Relaxed structures from a DFT study of W on Si's site at the C core of the basal 90° Shockley partial in SiC (P63mc)

They can include metastable forms and reference structures, such as a clean host or a free molecule. Learned potentials proposed many of the starting structures, and made any amorphous part.

The defect in the dipole's cell (C448Si447W, charge -2), relaxed in r2SCAN:
896
Lattice="19.5527 -20.1928 -1.5565 17.7566 20.1928 1.5522 0 0 12.3107" pbc="T T T"
Si 8.904 -2.472 -0.089
C 17.573 -17.965 -0.02
Si 19.367 -17.342 -0.017
C 19.451 -15.448 -0.016
Si 15.938 -14.796 -0.016
Si 21.242 -14.822 -0.016
C 15.97 -12.907 -0.014
C 21.282 -12.917 -0.016
Si 14.206 -12.276 -0.013
Si 19.512 -12.287 -0.015
Si 24.851 -12.306 -0.019
C 14.207 -10.406 -0.013
C 19.521 -10.395 -0.014
C 24.864 -10.392 -0.015
Si 12.431 -9.794 -0.014
Si 17.743 -9.764 -0.012
Si 23.084 -9.753 -0.014
Si 28.433 -9.761 -0.015
C 12.418 -7.927 -0.019
C 17.724 -7.874 -0.011
C 23.077 -7.842 -0.011
C 28.443 -7.829 -0.01
Si 8.886 -7.343 -0.023
Si 14.174 -7.28 -0.013
Si 19.491 -7.239 -0.011
Si 24.859 -7.197 -0.01
Si 30.235 -7.207 -0.019
C 8.888 -5.495 -0.039
C 14.137 -5.41 -0.012
C 19.442 -5.351 -0.01
C 24.832 -5.284 -0.006
C 30.261 -5.288 -0.023
Si 10.65 -4.862 -0.02
Si 5.414 -4.792 -0.013
Si 15.876 -4.745 -0.01
Si 21.204 -4.705 -0.011
Si 32.082 -4.69 -0.015
Si 26.62 -4.618 0.029
C 10.644 -3.024 -0.021
C 5.491 -2.912 -0.009
C 15.783 -2.859 -0.007
C 21.094 -2.81 -0.014
C 32.162 -2.784 -0.021
Si 3.782 -2.225 -0.005
Si 13.986 -2.243 -0.011
Si 19.271 -2.197 -0.009
Si 24.645 -2.115 0.009
Si 30.375 -2.109 -0.033
C 13.794 -0.366 0.008
C 3.936 -0.335 -0.003
C 19.069 -0.312 -0.006
C 35.999 -0.304 -0.014
Si 5.776 0.268 0.039
C 26.566 -2.684 0.088
Si 27.17 0.537 0.368
W 8.992 0.168 1.395
Si 25.081 0.535 1.4
C 20.222 -17.977 1.526
Si 22.035 -17.361 1.528
C 22.114 -15.461 1.525
C 16.803 -15.433 1.522
Si 18.583 -14.807 1.521
Si 23.918 -14.845 1.523
C 13.326 -12.886 1.526
C 18.622 -12.911 1.523
C 23.951 -12.93 1.523
Si 16.856 -12.281 1.523
Si 22.178 -12.292 1.523
C 11.55 -10.416 1.527
C 16.861 -10.399 1.525
C 22.19 -10.39 1.525
C 27.539 -10.403 1.524
Si 9.773 -9.809 1.526
Si 15.085 -9.776 1.526
Si 20.408 -9.76 1.526
Si 25.76 -9.751 1.525
C 9.768 -7.95 1.518
C 15.066 -7.896 1.526
C 20.393 -7.86 1.527
C 25.763 -7.828 1.528
Si 11.535 -7.331 1.522
Si 16.825 -7.254 1.527
Si 22.168 -7.223 1.527
Si 27.55 -7.187 1.533
C 6.251 -5.462 1.523
C 11.52 -5.481 1.52
C 16.777 -5.373 1.529
C 22.122 -5.329 1.529
C 27.558 -5.266 1.544
Si 8.02 -4.885 1.501
Si 13.247 -4.784 1.525
Si 18.528 -4.724 1.529
Si 23.894 -4.675 1.531
Si 29.386 -4.656 1.53
C 8.061 -3.047 1.476
C 2.889 -2.862 1.538
C 13.179 -2.905 1.531
C 18.419 -2.833 1.53
C 23.78 -2.781 1.533
C 29.455 -2.759 1.529
Si 11.4 -2.297 1.522
Si 6.394 -2.241 1.518
Si 16.609 -2.215 1.534
Si 21.942 -2.174 1.529
Si 33.117 -2.174 1.522
C 6.543 -0.378 1.534
C 11.179 -0.429 1.541
C 1.325 -0.313 1.543
C 21.701 -0.292 1.527
C 33.354 -0.281 1.495
Si 3.139 0.301 1.548
Si 19.899 0.328 1.535
Si 35.156 0.336 1.517
Si 29.924 0.393 1.52
C 3.337 2.199 1.541
C 8.845 2.233 1.501
C 14.375 2.173 1.546
C 19.728 2.221 1.537
C 24.911 2.386 1.548
Si 10.709 2.723 1.526
Si 5.166 2.805 1.535
Si 16.143 2.814 1.54
Si 21.468 2.865 1.536
Si 31.856 2.893 1.539
C 5.239 4.713 1.535
C 10.676 4.656 1.536
C 16.065 4.71 1.539
C 21.397 4.75 1.543
C 31.919 4.778 1.539
Si 7.05 5.316 1.522
Si 12.457 5.305 1.537
Si 17.833 5.352 1.54
Si 23.146 5.404 1.549
Si 28.425 5.457 1.546
C 7.074 7.241 1.532
C 12.442 7.225 1.54
C 17.797 7.25 1.541
C 23.118 7.282 1.547
C 28.425 7.319 1.542
Si 10.652 7.85 1.538
Si 16.01 7.867 1.541
Si 21.341 7.888 1.543
Si 26.65 7.915 1.549
C 10.657 9.774 1.541
C 16.007 9.764 1.542
C 21.329 9.765 1.542
C 26.644 9.772 1.542
Si 14.229 10.4 1.542
Si 19.559 10.399 1.542
Si 24.869 10.386 1.542
C 14.252 12.309 1.544
C 19.573 12.289 1.542
C 24.867 12.251 1.54
Si 16.042 12.93 1.544
Si 21.35 12.907 1.542
C 16.096 14.824 1.545
C 21.39 14.787 1.542
Si 17.894 15.453 1.545
C 18.001 17.348 1.548
Si 16.255 17.995 1.546
Si 27.662 -2.094 1.604
C 16.399 -0.331 1.55
Si 14.553 0.273 1.563
C 30.081 2.287 1.554
Si 26.662 2.99 1.599
C 26.664 4.845 1.572
C 28.155 -0.24 1.734
C 8.893 -5.501 3.049
Si 8.905 -2.497 3.031
Si 24.686 -2.119 3.041
C 8.858 -0.722 3.003
C 24.417 -0.237 2.997
C 30.816 -0.25 3.01
Si 22.56 0.361 3.044
Si 32.56 0.36 3.046
Si 7.895 2.775 3.034
C 17.567 -17.963 3.059
Si 19.361 -17.339 3.061
C 19.447 -15.445 3.061
Si 15.948 -14.782 3.062
Si 21.238 -14.819 3.061
C 15.976 -12.898 3.064
C 21.279 -12.916 3.061
Si 14.208 -12.278 3.066
Si 19.51 -12.286 3.063
Si 24.852 -12.304 3.061
C 14.208 -10.408 3.066
C 19.52 -10.394 3.064
C 24.865 -10.391 3.064
Si 12.433 -9.798 3.065
Si 17.741 -9.765 3.065
Si 23.084 -9.752 3.064
Si 28.433 -9.759 3.065
C 12.421 -7.934 3.062
C 17.722 -7.875 3.066
C 23.077 -7.841 3.066
C 28.443 -7.828 3.073
Si 8.889 -7.35 3.058
Si 14.174 -7.283 3.064
Si 19.489 -7.24 3.066
Si 24.86 -7.198 3.066
Si 30.236 -7.206 3.074
C 14.138 -5.412 3.065
C 19.439 -5.352 3.068
C 24.834 -5.287 3.067
C 30.263 -5.288 3.081
Si 10.655 -4.875 3.058
Si 5.424 -4.788 3.063
Si 15.875 -4.745 3.068
Si 21.201 -4.707 3.067
Si 32.089 -4.698 3.071
Si 26.623 -4.62 3.073
C 10.655 -3.028 3.072
C 5.514 -2.902 3.067
C 15.777 -2.856 3.073
C 21.086 -2.815 3.066
C 32.181 -2.803 3.074
C 26.575 -2.688 3.075
Si 3.799 -2.225 3.076
Si 13.977 -2.248 3.078
Si 19.266 -2.198 3.068
Si 30.413 -2.113 3.066
C 13.706 -0.372 3.131
C 3.973 -0.335 3.098
C 19.056 -0.314 3.066
C 35.99 -0.301 3.069
Si 11.785 0.197 3.14
Si 0.496 0.322 3.085
Si 5.807 0.266 3.058
Si 17.249 0.309 3.074
C 11.643 2.11 3.09
C 6.046 2.171 3.072
C 17.072 2.204 3.075
C 22.357 2.247 3.077
C 32.706 2.254 3.071
C 27.525 2.376 3.145
Si 13.436 2.767 3.083
Si 18.822 2.842 3.073
Si 24.071 2.93 3.098
Si 34.482 2.871 3.07
Si 29.275 2.997 3.089
C 7.937 4.687 3.066
C 13.371 4.676 3.079
C 18.741 4.73 3.077
C 24.031 4.8 3.099
C 29.299 4.848 3.08
Si 9.753 5.281 3.072
Si 15.149 5.328 3.079
Si 20.498 5.374 3.08
Si 25.782 5.444 3.105
Si 31.069 5.435 3.078
C 9.757 7.216 3.078
C 15.12 7.237 3.08
C 20.463 7.262 3.081
C 25.769 7.308 3.091
Si 7.976 7.865 3.075
Si 13.33 7.856 3.079
Si 18.682 7.878 3.08
Si 23.993 7.904 3.085
Si 29.31 7.917 3.081
C 13.332 9.767 3.082
C 18.673 9.767 3.081
C 23.983 9.769 3.081
Si 11.553 10.418 3.08
Si 16.899 10.4 3.081
Si 22.211 10.393 3.081
C 11.569 12.344 3.083
C 16.92 12.299 3.082
C 22.216 12.27 3.08
Si 18.703 12.923 3.082
Si 23.99 12.871 3.078
Si 13.368 12.95 3.082
C 18.755 14.811 3.084
C 13.412 14.851 3.082
Si 20.545 15.44 3.083
Si 15.223 15.467 3.083
C 15.325 17.366 3.083
Si 18.913 17.984 3.089
Si 27.875 0.564 3.439
Si 8.417 0.205 4.481
Si 29.967 0.539 4.468
C 20.219 -17.974 4.597
Si 22.029 -17.355 4.6
C 22.11 -15.456 4.599
C 16.8 -15.434 4.6
Si 18.58 -14.807 4.601
Si 23.913 -14.842 4.597
C 13.323 -12.893 4.605
C 18.621 -12.911 4.602
C 23.948 -12.929 4.598
Si 16.856 -12.28 4.603
Si 22.176 -12.291 4.6
C 11.553 -10.418 4.605
C 16.86 -10.398 4.605
C 22.19 -10.389 4.602
C 27.539 -10.403 4.603
Si 9.775 -9.816 4.604
Si 15.085 -9.775 4.605
Si 20.409 -9.758 4.603
Si 25.761 -9.75 4.603
C 9.771 -7.96 4.596
C 15.065 -7.895 4.605
C 20.395 -7.858 4.604
C 25.762 -7.826 4.606
Si 11.537 -7.338 4.601
Si 16.825 -7.255 4.605
Si 22.171 -7.221 4.605
Si 27.545 -7.177 4.612
C 6.258 -5.464 4.6
C 11.524 -5.488 4.601
C 16.777 -5.373 4.607
C 22.129 -5.324 4.605
C 27.536 -5.242 4.623
Si 8.031 -4.896 4.597
Si 13.256 -4.801 4.609
Si 18.529 -4.725 4.606
Si 23.906 -4.668 4.604
Si 29.34 -4.605 4.606
C 8.073 -3.056 4.582
C 2.893 -2.859 4.614
C 13.2 -2.924 4.62
C 18.42 -2.834 4.608
C 23.815 -2.765 4.595
C 29.337 -2.631 4.601
Si 11.425 -2.383 4.641
Si 6.409 -2.285 4.604
Si 16.616 -2.216 4.61
Si 21.955 -2.172 4.597
Si 33.126 -2.175 4.604
C 6.616 -0.383 4.647
C 1.352 -0.313 4.63
C 16.421 -0.331 4.613
C 21.704 -0.292 4.573
C 33.353 -0.282 4.601
Si 3.184 0.302 4.645
Si 14.599 0.28 4.622
Si 19.902 0.328 4.592
Si 35.152 0.337 4.609
Si 25.121 0.386 4.596
C 8.788 2.094 4.55
C 3.355 2.197 4.629
C 14.398 2.178 4.614
C 19.725 2.221 4.61
C 24.958 2.284 4.629
C 30.138 2.389 4.617
Si 10.68 2.68 4.608
Si 5.192 2.789 4.627
Si 16.158 2.82 4.613
Si 21.463 2.866 4.612
Si 31.889 2.936 4.612
C 10.652 4.624 4.616
C 5.247 4.702 4.623
C 16.071 4.714 4.616
C 21.394 4.751 4.618
C 26.662 4.831 4.647
C 31.938 4.807 4.615
Si 7.055 5.315 4.612
Si 12.448 5.291 4.615
Si 17.837 5.355 4.616
Si 23.14 5.417 4.625
Si 28.425 5.446 4.629
C 7.074 7.24 4.617
C 12.435 7.217 4.617
C 17.8 7.252 4.619
C 23.115 7.29 4.624
C 28.426 7.312 4.623
Si 10.651 7.854 4.616
Si 16.012 7.868 4.617
Si 21.339 7.892 4.621
Si 26.651 7.912 4.627
C 10.658 9.776 4.619
C 16.007 9.766 4.619
C 21.328 9.767 4.62
C 26.644 9.769 4.619
Si 14.23 10.403 4.619
Si 19.559 10.401 4.619
Si 24.869 10.384 4.619
C 24.868 12.25 4.616
C 14.252 12.312 4.621
C 19.574 12.291 4.62
Si 16.042 12.931 4.621
Si 21.352 12.909 4.619
C 16.096 14.826 4.622
C 21.397 14.791 4.621
Si 17.895 15.454 4.623
C 18.001 17.351 4.627
Si 16.253 17.996 4.624
Si 27.382 -2.065 4.67
Si 26.668 2.972 4.673
C 26.896 -0.233 4.796
C 11.03 -0.556 4.86
C 9.493 -0.563 5.707
Si 8.988 -2.399 6.044
C 17.569 -17.964 6.132
Si 19.36 -17.339 6.135
C 19.447 -15.445 6.138
Si 15.938 -14.796 6.14
Si 21.237 -14.818 6.137
C 15.97 -12.907 6.141
C 21.279 -12.915 6.139
Si 14.207 -12.277 6.142
Si 19.51 -12.285 6.14
Si 24.852 -12.306 6.136
C 14.208 -10.407 6.143
C 19.52 -10.394 6.142
C 24.866 -10.392 6.14
Si 12.432 -9.797 6.146
Si 17.742 -9.764 6.143
Si 23.084 -9.753 6.141
Si 28.434 -9.759 6.141
C 12.42 -7.93 6.146
C 17.723 -7.873 6.144
C 23.077 -7.842 6.144
C 28.443 -7.828 6.146
Si 8.89 -7.366 6.135
Si 14.175 -7.284 6.147
Si 19.491 -7.239 6.144
Si 24.859 -7.196 6.145
Si 30.236 -7.206 6.137
C 8.901 -5.528 6.122
C 19.442 -5.351 6.144
C 24.832 -5.284 6.15
C 30.261 -5.288 6.132
Si 5.418 -4.802 6.137
Si 15.88 -4.748 6.149
Si 21.205 -4.705 6.143
Si 32.082 -4.69 6.14
C 5.501 -2.916 6.135
C 21.096 -2.811 6.139
C 32.16 -2.784 6.133
Si 19.275 -2.197 6.143
Si 30.374 -2.109 6.122
C 19.078 -0.312 6.14
C 24.238 -0.261 6.1
C 36 -0.303 6.139
C 30.636 -0.217 6.074
Si 17.265 0.311 6.147
Si 22.493 0.35 6.124
Si 32.49 0.37 6.118
C 11.694 2.119 6.143
C 22.347 2.246 6.148
C 32.692 2.256 6.149
Si 7.957 2.723 6.133
Si 13.467 2.788 6.148
C 7.955 4.653 6.146
C 14.14 -5.412 6.151
Si 10.656 -4.9 6.151
Si 26.62 -4.618 6.184
C 10.671 -3.075 6.168
C 15.79 -2.859 6.153
C 26.566 -2.683 6.244
Si 14.002 -2.253 6.159
Si 3.799 -2.232 6.157
Si 24.645 -2.116 6.164
C 13.815 -0.366 6.169
C 4.053 -0.34 6.206
Si 5.942 0.245 6.249
Si 12.009 0.216 6.22
Si 0.491 0.325 6.152
C 6.094 2.147 6.183
C 17.076 2.205 6.152
C 27.514 2.353 6.224
Si 18.827 2.841 6.152
Si 24.065 2.934 6.152
Si 29.267 2.946 6.172
Si 34.475 2.868 6.15
C 13.383 4.689 6.153
C 18.743 4.731 6.156
C 24.028 4.802 6.157
C 29.292 4.817 6.166
Si 9.759 5.282 6.152
Si 15.158 5.336 6.154
Si 20.5 5.373 6.158
Si 25.782 5.441 6.179
Si 31.063 5.423 6.156
C 9.757 7.216 6.154
C 15.124 7.241 6.156
C 20.464 7.262 6.159
C 25.769 7.306 6.168
Si 7.977 7.867 6.154
Si 13.333 7.857 6.155
Si 18.683 7.879 6.158
Si 23.993 7.903 6.163
Si 29.311 7.917 6.159
C 13.334 9.766 6.157
C 18.673 9.767 6.158
C 23.983 9.767 6.159
Si 11.556 10.414 6.159
Si 16.899 10.4 6.158
Si 22.211 10.392 6.158
C 11.575 12.333 6.162
C 16.92 12.299 6.159
C 22.217 12.27 6.157
Si 13.37 12.948 6.162
Si 18.703 12.923 6.159
Si 23.992 12.868 6.155
C 13.417 14.848 6.164
C 18.756 14.812 6.16
Si 20.546 15.44 6.16
Si 15.226 15.466 6.162
C 15.331 17.364 6.163
Si 18.917 17.984 6.167
Si 27.17 0.537 6.523
Si 9.466 0.19 7.471
Si 8.036 -4.886 7.637
C 8.075 -3.045 7.567
C 33.35 -0.281 7.647
Si 25.08 0.535 7.556
C 8.979 2.091 7.615
C 20.214 -17.976 7.673
Si 22.025 -17.356 7.674
C 22.109 -15.457 7.674
C 16.803 -15.433 7.678
Si 18.582 -14.807 7.677
Si 23.912 -14.841 7.671
C 13.326 -12.887 7.682
C 18.621 -12.911 7.679
C 23.948 -12.928 7.674
Si 16.856 -12.281 7.679
Si 22.176 -12.291 7.677
C 11.551 -10.419 7.685
C 16.861 -10.399 7.681
C 22.19 -10.389 7.68
C 27.54 -10.404 7.678
Si 9.775 -9.814 7.685
Si 15.086 -9.777 7.683
Si 20.408 -9.759 7.681
Si 25.761 -9.752 7.68
C 9.771 -7.956 7.679
C 15.068 -7.897 7.684
C 20.393 -7.86 7.682
C 25.763 -7.828 7.683
Si 11.536 -7.33 7.69
Si 16.827 -7.256 7.684
Si 22.168 -7.224 7.683
Si 27.55 -7.187 7.689
C 6.258 -5.46 7.676
C 11.521 -5.476 7.697
C 16.782 -5.374 7.685
C 22.123 -5.329 7.684
C 27.558 -5.266 7.7
Si 13.25 -4.787 7.69
Si 18.533 -4.725 7.684
Si 23.894 -4.675 7.686
Si 29.385 -4.656 7.685
C 2.884 -2.869 7.684
C 13.189 -2.902 7.699
C 18.429 -2.835 7.683
C 23.781 -2.781 7.688
C 29.454 -2.759 7.685
Si 6.384 -2.355 7.689
Si 11.418 -2.31 7.698
Si 16.627 -2.215 7.69
Si 21.944 -2.174 7.684
Si 33.115 -2.174 7.676
C 1.328 -0.314 7.687
C 16.443 -0.33 7.688
C 21.702 -0.292 7.681
Si 3.141 0.306 7.696
Si 14.631 0.286 7.707
Si 19.901 0.328 7.688
Si 35.15 0.337 7.667
Si 29.923 0.393 7.675
C 3.34 2.201 7.693
C 14.4 2.183 7.693
C 19.728 2.221 7.692
C 30.08 2.286 7.71
C 24.911 2.386 7.704
Si 5.176 2.801 7.693
Si 10.768 2.753 7.684
Si 16.159 2.823 7.693
Si 21.468 2.865 7.691
Si 31.855 2.893 7.694
C 5.241 4.707 7.689
C 10.69 4.664 7.689
C 16.073 4.717 7.694
C 21.397 4.75 7.698
C 26.664 4.844 7.727
C 31.919 4.777 7.695
Si 7.056 5.304 7.679
Si 12.47 5.313 7.695
Si 17.838 5.356 7.695
Si 23.146 5.404 7.705
Si 28.425 5.456 7.702
C 7.075 7.234 7.689
C 12.444 7.229 7.695
C 17.8 7.253 7.696
C 23.119 7.281 7.702
C 28.426 7.318 7.698
Si 10.653 7.851 7.695
Si 16.013 7.87 7.696
Si 21.341 7.888 7.699
Si 26.65 7.913 7.705
C 10.658 9.775 7.697
C 16.008 9.766 7.697
C 21.329 9.765 7.697
C 26.644 9.77 7.698
Si 14.229 10.401 7.698
Si 19.559 10.399 7.697
Si 24.868 10.382 7.697
C 24.867 12.246 7.694
C 14.252 12.309 7.7
C 19.574 12.289 7.698
Si 16.042 12.93 7.699
Si 21.351 12.904 7.697
C 16.096 14.824 7.7
C 21.393 14.785 7.696
Si 17.894 15.452 7.699
C 18 17.347 7.701
Si 16.254 17.995 7.699
Si 27.662 -2.094 7.76
C 11.235 -0.422 7.759
Si 26.661 2.99 7.755
C 6.761 -0.521 7.899
C 28.154 -0.24 7.89
C 8.303 -0.546 8.696
Si 8.82 -2.37 9.111
C 17.567 -17.965 9.213
Si 19.361 -17.341 9.215
C 19.447 -15.446 9.216
Si 15.948 -14.783 9.218
Si 21.238 -14.82 9.215
C 15.976 -12.899 9.22
C 21.28 -12.916 9.217
Si 14.208 -12.278 9.222
Si 19.51 -12.286 9.218
Si 24.852 -12.307 9.212
C 14.208 -10.408 9.222
C 19.52 -10.394 9.22
C 24.866 -10.393 9.218
Si 12.433 -9.797 9.223
Si 17.742 -9.766 9.221
Si 23.084 -9.753 9.219
Si 28.433 -9.76 9.22
C 12.423 -7.932 9.223
C 17.724 -7.875 9.222
C 23.078 -7.842 9.221
C 28.443 -7.828 9.228
Si 8.888 -7.344 9.211
Si 14.177 -7.282 9.222
Si 19.491 -7.24 9.222
Si 24.86 -7.198 9.222
Si 30.236 -7.206 9.229
C 8.885 -5.494 9.194
C 14.143 -5.411 9.222
C 19.441 -5.353 9.224
C 24.834 -5.288 9.222
C 30.263 -5.288 9.237
Si 5.409 -4.813 9.223
Si 10.626 -4.829 9.216
Si 15.881 -4.745 9.225
Si 21.203 -4.707 9.223
Si 32.089 -4.698 9.226
Si 26.623 -4.62 9.229
C 10.582 -2.952 9.213
C 5.485 -2.941 9.224
C 15.794 -2.858 9.227
C 21.089 -2.816 9.222
C 32.181 -2.803 9.229
C 26.574 -2.688 9.231
Si 3.78 -2.243 9.223
Si 14.003 -2.239 9.238
Si 19.271 -2.199 9.225
Si 24.686 -2.119 9.196
Si 30.412 -2.113 9.221
C 13.824 -0.357 9.236
C 3.944 -0.345 9.23
C 19.063 -0.315 9.222
C 30.816 -0.25 9.166
C 35.98 -0.302 9.215
C 24.415 -0.237 9.153
Si 0.479 0.323 9.225
Si 17.261 0.31 9.232
Si 22.557 0.36 9.201
Si 32.559 0.359 9.201
C 6.053 2.141 9.212
C 11.693 2.129 9.232
C 17.074 2.205 9.232
C 22.355 2.247 9.233
C 32.705 2.254 9.227
Si 7.943 2.695 9.162
Si 13.463 2.785 9.239
Si 18.824 2.843 9.23
Si 34.481 2.87 9.225
Si 29.275 2.997 9.245
C 7.951 4.635 9.198
C 13.385 4.689 9.233
C 18.742 4.731 9.233
C 29.299 4.848 9.236
Si 9.758 5.27 9.227
Si 15.158 5.336 9.236
Si 20.499 5.374 9.236
Si 31.069 5.434 9.234
C 9.756 7.209 9.232
C 15.124 7.242 9.235
C 20.464 7.263 9.237
C 25.769 7.308 9.247
Si 7.978 7.865 9.228
Si 13.332 7.857 9.237
Si 18.683 7.879 9.236
Si 23.993 7.904 9.242
Si 29.311 7.915 9.238
C 13.332 9.767 9.237
C 18.673 9.766 9.236
C 23.983 9.767 9.237
Si 11.553 10.417 9.237
Si 16.899 10.399 9.236
Si 22.212 10.392 9.236
C 11.569 12.344 9.239
C 16.919 12.298 9.237
C 22.217 12.269 9.235
Si 13.367 12.95 9.237
Si 18.701 12.92 9.237
Si 23.993 12.87 9.232
C 18.753 14.808 9.237
C 13.411 14.851 9.237
Si 20.541 15.432 9.236
Si 15.222 15.467 9.238
C 15.323 17.365 9.236
Si 18.909 17.982 9.238
Si 5.749 0.245 9.266
Si 11.968 0.22 9.305
C 27.525 2.375 9.301
Si 24.07 2.929 9.254
C 24.03 4.8 9.255
Si 25.782 5.444 9.261
Si 27.875 0.563 9.595
Si 8.329 0.164 10.538
Si 29.968 0.539 10.624
Si 23.915 -14.843 10.748
C 11.514 -5.461 10.745
Si 8.014 -4.876 10.723
C 8.035 -3.033 10.681
C 21.701 -0.293 10.731
C 8.781 2.052 10.713
Si 7.055 5.302 10.745
C 20.219 -17.977 10.752
Si 22.03 -17.359 10.753
C 22.112 -15.459 10.752
C 16.802 -15.435 10.757
Si 18.582 -14.81 10.757
C 13.322 -12.893 10.76
C 18.622 -12.913 10.758
C 23.95 -12.929 10.751
Si 16.857 -12.281 10.759
Si 22.177 -12.292 10.755
C 11.55 -10.416 10.76
C 16.861 -10.399 10.76
C 22.19 -10.39 10.758
C 27.538 -10.406 10.755
Si 9.774 -9.808 10.76
Si 15.086 -9.775 10.76
Si 20.409 -9.759 10.759
Si 25.761 -9.752 10.758
C 9.769 -7.948 10.751
C 15.068 -7.895 10.761
C 20.395 -7.859 10.76
C 25.762 -7.827 10.762
Si 11.532 -7.318 10.752
Si 16.826 -7.255 10.761
Si 22.171 -7.221 10.76
Si 27.545 -7.178 10.767
C 6.249 -5.468 10.759
C 16.78 -5.374 10.763
C 22.129 -5.324 10.761
C 27.536 -5.243 10.779
Si 13.251 -4.783 10.758
Si 18.53 -4.725 10.763
Si 23.906 -4.668 10.76
Si 29.34 -4.605 10.762
C 2.881 -2.866 10.764
C 13.185 -2.917 10.758
C 18.424 -2.835 10.764
C 23.815 -2.765 10.751
C 29.337 -2.631 10.757
Si 6.36 -2.284 10.764
Si 11.406 -2.279 10.758
Si 16.621 -2.216 10.769
Si 21.954 -2.172 10.755
Si 33.127 -2.175 10.759
Si 27.382 -2.065 10.826
C 11.247 -0.477 10.776
C 6.506 -0.39 10.795
C 1.313 -0.314 10.763
C 16.435 -0.331 10.773
C 33.354 -0.283 10.756
Si 3.122 0.302 10.774
Si 14.614 0.279 10.785
Si 19.897 0.327 10.753
Si 35.152 0.336 10.763
Si 25.12 0.386 10.752
C 3.338 2.198 10.764
C 14.398 2.18 10.777
C 19.722 2.22 10.768
C 24.958 2.284 10.785
C 30.139 2.389 10.773
Si 10.682 2.644 10.759
Si 5.175 2.799 10.761
Si 16.156 2.82 10.774
Si 21.461 2.865 10.769
Si 31.889 2.935 10.769
Si 26.668 2.972 10.828
C 10.65 4.609 10.765
C 5.24 4.706 10.759
C 16.073 4.714 10.773
C 21.394 4.751 10.774
C 26.662 4.831 10.803
C 31.939 4.806 10.771
Si 12.445 5.284 10.771
Si 17.838 5.355 10.773
Si 23.139 5.416 10.781
Si 28.425 5.445 10.785
C 7.075 7.232 10.76
C 12.434 7.214 10.772
C 17.8 7.252 10.774
C 23.115 7.289 10.78
C 28.425 7.311 10.779
Si 10.65 7.85 10.771
Si 16.013 7.869 10.774
Si 21.339 7.891 10.776
Si 26.651 7.913 10.784
C 10.657 9.774 10.774
C 16.008 9.766 10.775
C 21.327 9.766 10.775
C 26.644 9.77 10.777
Si 14.229 10.403 10.775
Si 19.557 10.398 10.775
Si 24.869 10.385 10.775
C 14.251 12.311 10.776
C 19.571 12.287 10.776
C 24.868 12.251 10.772
Si 16.041 12.93 10.776
Si 21.348 12.901 10.775
C 16.094 14.824 10.776
C 21.386 14.778 10.774
Si 17.892 15.452 10.776
C 17.996 17.349 10.776
Si 16.248 17.995 10.775
C 26.895 -0.233 10.951
C 8.916 -0.688 12.029
C 30.638 -0.217 12.23
C 24.237 -0.261 12.256
Si 11.922 0.206 12.305
Si 0.489 0.322 12.309
Si 17.248 0.308 12.317
Si 22.493 0.35 12.281
Si 32.493 0.37 12.275
C 11.664 2.121 12.305
C 6.032 2.171 12.305
C 17.07 2.203 12.315
C 22.347 2.246 12.304
C 32.694 2.255 12.306
Si 7.889 2.74 12.268
Si 13.441 2.777 12.309
Si 18.822 2.839 12.311
Si 24.065 2.934 12.307
Si 29.267 2.946 12.328
Si 34.478 2.867 12.307
C 7.939 4.667 12.283
C 13.377 4.683 12.31
C 18.741 4.729 12.312
C 24.028 4.802 12.313
C 29.292 4.817 12.322
Si 9.753 5.271 12.301
Si 15.151 5.331 12.31
Si 20.498 5.372 12.314
Si 25.781 5.442 12.335
Si 31.062 5.424 12.312
C 9.756 7.211 12.308
C 15.123 7.238 12.311
C 20.463 7.262 12.315
C 25.769 7.307 12.323
Si 7.977 7.862 12.304
Si 13.331 7.854 12.31
Si 18.682 7.878 12.314
Si 23.993 7.904 12.319
Si 29.31 7.918 12.315
C 13.333 9.764 12.312
C 18.672 9.765 12.314
C 23.983 9.768 12.315
Si 11.555 10.412 12.313
Si 16.898 10.399 12.314
Si 22.211 10.392 12.314
C 11.575 12.333 12.317
C 16.918 12.298 12.315
C 22.215 12.268 12.314
Si 13.37 12.947 12.317
Si 18.701 12.921 12.315
Si 23.99 12.868 12.313
C 13.417 14.847 12.319
C 18.752 14.809 12.315
Si 20.54 15.435 12.315
Si 15.226 15.466 12.317
C 15.331 17.364 12.318
Si 18.906 17.982 12.317
C 27.514 2.353 12.379
